Compound	Space group	Case	Theory	Remark	Result
the reaction Ti(CH3)CpCl2* → TiCpCl2* + CH3* on Al-terminated Al3Ti(110)	-	-	r2SCAN+rVV10//rev-vdW-DF2	the same calculation in rev-vdW-DF2 missed its lab check; may include the slab's own magnetism	activation barrier relative to the adsorbed reactant 0.61 eV
baddeleyite (ZrO2)	-	N_O–Ca_Zr pair, charge +2, spin 1/2, on the O site with 3 Zr at a mean 2.09 Å, about C1 symmetry, nucleus: Zr with 7 O at 2.04 to 2.32 Å, 3.12 Å from the atom with the most spin	DD-PBE0 on HSE06 geometries	the isotropic part is numerically unsure by about 3 MHz; the isotropic part lacks core polarization	⁹¹Zr isotropic hyperfine coupling constant -14.6 MHz
formation of Hacac* and Ir(acac)* from Ir(acac)2* and H* on Ir(100)	-	Hacac: acetylacetone (enol), acac: acetylacetonate	harmonic transition-state theory on rev-vdW-DF2	this method missed its lab check on barriers; the saddle is only one stage's, and another may be higher; the barrier may be far too high, as the path may not begin at the reactant's lowest pose; DFT didn't follow the whole path; the saddle is mainly another motion than the bond's breaking	common logarithm of the rate constant of the forward reaction in s⁻¹ per site, at 200 °C and unit coverages -9.9; common logarithm of the rate constant of the forward reaction in s⁻¹ per site, at 300 °C and unit coverages -6.0; common logarithm of the rate constant of the forward reaction in s⁻¹ per site, at 400 °C and unit coverages -3.2; log10 of the backward rate constant in site⁻¹ s⁻¹ at 300 °C and unit coverages -6.0
ZrSiO4	I41/amd	F on O's site, net spin 0 μB at charge +1 and 1 μB at charge 0	HISS	one charge is never the lowest (negative U); such values missed their lab check	full width at half maximum of the emission band at 0 K for hole capture at charge 0 0.60 eV
SiMe3Cl adsorbed on AlN(10-10), with one F on each top Al and one H on each top N	-	undissociated, 1.08 molecules/nm²	HSE06-D3//r2SCAN+rVV10	not checked against measurements	energy of adsorption, negative when adsorption is favorable -0.66 eV
SiHCl3 adsorbed on Si-terminated C54-TiSi2(111) precovered with 4.4 CH3CH(CH3)O per nm²	-	1.36 nm² cell	rev-vdW-DF2	this method missed its lab check on clean surfaces; the surface itself rearranges; the layer rearranges into a lower form than its reference; the search may have missed a lower arrangement of the layer	Ead (negative = bound) -0.29 eV
first intermediate in the aqueous cleavage of the Si-Sb bond of SiF3-SbH2 (a cluster model of antimony-doped silicon) by HF	-	3 further explicit waters, etchant at 1 mol/L, associative path; at this point: adduct	B3LYP-D4/C-PCM	-	r(Si–Sb_leaving) 2.596 Å
SiO2(101) (α-cristobalite, 4.9 single silanols/nm²)	-	band of the antisymmetric deformation of CH3 bonded to Mo (2 modes per cell) at the reacting site after the step O-MoCl4* + AlMe3 → O-MoMeCl3* + AlMe2Cl (earlier: MoCl5 binds at O-H and loses Cl as HCl), cell area 1.6 nm²	rev-vdW-DF2	not checked against measurements; the product may have lower forms	absolute IR intensity A per cell (E-field perpendicular to the surface) 3.8 km/mol
hydroxylated hexagonal La2O3(0001) surface with 10.0 OH/nm²	-	band of the O-H stretch of OH bonded to two La (one mode per cell) at the reacting site after the step O-H* + MoO2Cl2 → O-MoO2Cl* + HCl, cell area 1.2 nm²	rev-vdW-DF2	one of several forms of this termination; the product may have lower forms	mean length of the bonds involved in the stretch 0.972 Å
galena (PbS)	Fm-3m	point defect N_S, μi = μi(pure element) for every species	r2SCAN+rVV10 with HSE06 band edges	not checked against measurements	defect formation energy at mid-gap 3.22 eV; defect charge state q (EF at midgap) -1 e
4H-SiC	P63mc	V_Si–Sc_Si pair, Si(k) and Si(k) sites, total magnetization 1 μ_B (q = 0) and 2 μ_B (q = -1)	r²SCAN	the same atoms are lower as another defect; the spin is unsure; may be a broken-symmetry spin state; this method missed its lab check	acceptor ionization energy (0/-) 0.81 eV; E_CBM - E(0/-) 1.80 eV
zinc blende ZnSe	-	point defect Cu_Zn, spin state with total moment 1 μB for defect charge 0 and 0 μB for defect charge -1	DD-r2SCAN	-	offset ΔQ of the potential energy curve minima for charge states 0 and -1 2.40 amu^½ Å; largest single-atom relaxation between charge states 0 and -1 0.09 Å
CdMg3Te4	P-43m	point defect Hf_Cd, ordered alloy	DD-RSH-CAM	-	shortest Hf–Te separation, defect charge +1 2.82 Å; displacement of Hf from the lattice site in charge state +1 0.00 Å
GaAs(110), with one OH on each top Ga and one H on each top As	-	band of the O-H stretch of hydrogen-bonded OH bonded to Ga (one mode per cell) at the reacting site after the step O-H* + MoO2Cl2 → O-MoO2Cl* + HCl, 1.4 nm² cell	r2SCAN+rVV10	not checked against measurements; the product may have lower forms	absolute IR intensity A per cell (E-field perpendicular to the surface) 59 km/mol
diamond-cubic Ge	-	point defect Cu_Ge, growth conditions chosen to minimise the dopant's formation energy, chemical potentials of 0 eV (Cu) and 0 eV (Ge) referenced to the elements	r2SCAN with HSE06 band edges	an unsure finite-size correction; not checked against measurements	energy of formation for net charge 0 with the electron chemical potential at the VBM 1.83 eV
uncovered (0001) face of ruthenium	-	band of the symmetric W-F stretch of F bonded to Ru and W (one mode per cell) at the reacting site after the step WF6 → WF5* + F*, cell area 1.0 nm²	r2SCAN+rVV10	the product may have lower forms	mean length of the bonds involved in the stretch 1.971 Å; bond-parallel Cartesian force constant k∥ between the two bonded atoms 12.7 eV/Å²
clean β-Si3N4(0001) slab	-	Cl atom (in Cl4Si2; bonded to Si, and to Si of the surface; Cl-Si 2.41 Å, Cl-surface Si 2.15 Å; one of 2 alike) of reacted Si2Cl6 (split into Cl4Si2 (on N and Si) and 2 × Cl (on Si)), surface coverage 0.67 nm⁻²	r2SCAN ΔSCF on r2SCAN+rVV10 geometries	its lab check passed, but had no case like this; the surface is metastable, as it has a lower form; other products may be lower	Cl 2p3/2 core ionization energy (relative to the vacuum level of the surface with no adsorbate, calibrated using one experimental peak) 205.57 eV
GaInZnO4	R3m	point defect H_O, ordered model, O site coordinated by 1 Ga and 3 Zn, charge state +1	PBEsol (partly with r2SCAN force constants) + T-matrix	not checked against measurements; the defect's scattering is probably a little low; a charged defect's resonance can depend on the cell's size; the real, disordered material conducts heat much less well	lowest resonant phonon-scattering frequency, sharp or broad, from the scattering phase shifts 2.5 THz
Ir substituting for one Si atom at a depth of 5.0 Å in Si/Ti-terminated TiSi(210)	-	axes b < c < a	rev-vdW-DF2	this method missed its lab check on pure metals	formation energy of substitutional Ir on the Si site (referenced to the elemental solids) 0.76 eV
transition state in the aqueous oxidation of the Si-H bond of SiH2(SiH3)-H (a cluster model of silicon) by peracetic acid	-	3 further explicit waters, etchant at 1 mol/L, one-step oxidation; at this point: Si-O forms, H-O forms, Si-H breaks, O-O breaks and H transfer	ωB97M-V/SMD//B3LYP-D4	-	Wiberg index of the scissile Si–H bond to the leaving group 0.65; IAO partial charge of the central Si 0.61 e; leaving H atom charge (IAO) -0.11 e; Wiberg bond order of the Si–O bond being formed 0.44
α-quartz GeO2	P3121	F on O's site next to Y on Ge's site, in its lowest form at each charge	r²SCAN	not checked against measurements	lowest eigenvalue of the elastic dipole tensor in charge state 0 (positive for lattice expansion) 1.3 eV; P2 (q = 0), elastic dipole tensor eigenvalue with P1 ≤ P2 ≤ P3 (positive for expansion) 4.9 eV; maximum eigenvalue of the elastic dipole tensor Pij for q = 0 (positive = expansive) 7.1 eV
a shorted capacitor of tetragonal (P4mm) BaTiO3 (001) on SrO-ended SrRuO3(001) and under Ir(001)	-	17 cation planes thick, ending in TiO2, cubic perovskite SrRuO3 and fcc Ir strained to fit the film, abrupt single-domain model, polarized away from the top interface, at the interface that the polarization points away from	r2SCAN+rVV10	not checked against measurements	interlayer spacing between the last cation layer of the film and the first electrode layer 2.08 Å; interface-plane rumpling on the electrode side 0.01 Å; net charge of the nearer electrode half by Bader partitioning, normalised to interface area 0.90 e/nm²; Bader atomic charge averaged over the film's outermost O atoms -1.14 e; maximum protrusion of film oxygen beyond the film's outermost cations 0.04 Å
AlTa2C	P63/mmc	-	r²SCAN	-	average Bader charge of Ta 1.03 e; average Bader charge of Al -0.08 e; average Bader charge of C -1.97 e
InP	F-43m	ordered N-for-P substitution (1 per 8 P sites), F-43m In8P7N cell, zero net charge, (111)[11-2] shear deformation with all other strains free to relax	r²SCAN	-	relative volume change at 1.4% shear strain 0.0 %; relative volume change at 3.5% shear strain 0.0 %; relative volume change at 7% shear strain -0.2 %; relative volume change at 10.5% shear strain -0.4 %; relative volume change at 14% shear strain -0.7 %; relative volume change at 17.5% shear strain -1.1 %
nitrogen substituting for oxygen in amorphous indium gallium oxide with In:Ga = 1:5	-	-	HSE06 (relaxed in HSE06)	a learned potential made the glass; not checked against measurements, and a related check on crystals missed; the sites that gave a value needn't be typical	standard deviation σ of the site-resolved reaction energies for filling oxygen vacancies of charge +2 from ½N2 to give defects of charge -1 with the Fermi level at the bottom of the conduction band 1.15 eV
interstitial hydrogen in amorphous tin zinc oxide (Sn:Zn = 1:1)	-	mean of the values at the individual sites	HSE06 + transition-state theory with r2SCAN prefactors	a learned potential made the glass; not checked against measurements; only 5 of 18 sites gave a value; in r2SCAN it would probably ionise first at most sites; a larger cell would probably lower r2SCAN's barrier at some sites	log10 of the hop rate (s⁻¹) for the lowest-barrier jump of metal-bound H to form a hydroxyl, charge state -1, 100 °C 3.4; log10 of the hop rate (s⁻¹) for the lowest-barrier jump of metal-bound H to form a hydroxyl, charge state -1, 250 °C 6.2; log10 of the hop rate (s⁻¹) for the lowest-barrier jump of metal-bound H to form a hydroxyl, charge state -1, 400 °C 7.8
amorphous In-Ga-Zn oxide (In:Ga:Zn = 2:3:1)	-	O atom (bonded to 3 In and 1 Zn; 3.53 Å from the defect) at interstitial H (charge -1; as a hydroxyl; nearest metals Zn at 2.3 Å, Zn at 2.4 Å, Ga at 2.5 Å, Ga at 2.6 Å and Zn at 2.7 Å)	r²SCAN	not checked against measurements; a learned potential made the glass; metals trap two of the electrons, and in HSE06 such forms are almost never as stable as charge +1; without the cell's charged background, about 0.2 eV higher per unit of positive charge; with the core hole its sign may differ	initial-state oxygen 1s core-electron binding energy minus its mean value in the film without defects -0.07 eV; change in the atom's initial-state O 1s binding energy on introducing the defect 0.28 eV
ligand redistribution ScHBr2(g) + SiH4(g) → ScH2Br(g) + SiH3Br(g)	-	-	collision-limit rate theory on CCSD(T)//ωB97X-D3(BJ)	not checked against measurements; no saddle was found, and the real rate may be far lower	upper bound on log10 k_HPL at 100 °C (k in cm³/molecule/s) -30.0; upper bound on log10 k_HPL at 200 °C (k in cm³/molecule/s) -25.4; upper bound on log10 k_HPL at 300 °C (k in cm³/molecule/s) -22.4; upper bound on log10 k_HPL at 400 °C (k in cm³/molecule/s) -20.2
amorphous indium gallium zinc oxide with an atomic ratio of In:Ga:Zn = 3:2:1	-	In atom (bonded to 4 O; to 6 O without the defect; 3.59 Å from the defect) at an O vacancy holding two H (charge 0; as two H on metals; the missing O was bonded to 2 In and 2 Ga; nearest metals Ga at 1.6 Å, Ga at 1.9 Å, In at 2.9 Å, In at 3.4 Å and In at 3.5 Å)	r²SCAN	not checked against measurements; a learned potential made the glass; includes a lasting rearrangement of the glass; with the core hole its sign may differ	initial-state indium 1s core-electron binding energy minus its mean value in the film without defects 0.59 eV; change in the atom's initial-state In 1s binding energy on introducing the defect 0.39 eV
unpassivated Rh(111) surface	-	reaction NMe2* → NMe* + CH3* (ligand's decomposition on a metal; following HNMe2 → NMe2* + H), 0.99 nm² surface cell	transition-state theory on r2SCAN+rVV10	not checked against measurements; r2SCAN+rVV10's magnetism here may be an artefact	log10 of the rate coefficient for crossing the barrier, in s⁻¹, at 100 °C -7.7; log10 of the rate coefficient for crossing the barrier, in s⁻¹, at 200 °C -3.2; log10 of the rate coefficient for crossing the barrier, in s⁻¹, at 300 °C -0.3; log10 of the rate coefficient for crossing the barrier, in s⁻¹, at 400 °C 1.7
amorphous GaZnO_x (Ga/Zn = 2/1)	-	Zn atom (bonded to 4 O; 3.76 Å from the defect) at an O vacancy with one H 4.1 Å away (charge -1; as H on metal; the missing O was bonded to 2 Ga and 1 Zn; the metals nearest to the vacant site are Zn at 1.3 Å, Ga at 1.4 Å, Ga at 2.5 Å, Ga at 3.3 Å and Ga at 3.7 Å)	LAK on r2SCAN geometries	such values missed their lab check; a learned potential made the glass; metals trap two of the electrons; includes a lasting rearrangement of the glass	QCC C_Q for Zn-67 -26.9 MHz
Sn_3 on clean W-terminated WC(0001)	-	lowest-energy isomer identified, without surface reaction	RPBE	the same calculation in r2SCAN+rVV10 missed its lab check	island binding energy per atom with respect to well-separated adatoms (> 0 if bound) 0.40 eV; single-atom removal energy, referenced to an isolated adatom on the surface 0.61 eV; per-atom atomization energy of the supported cluster, to free atoms and the bare surface 3.81 eV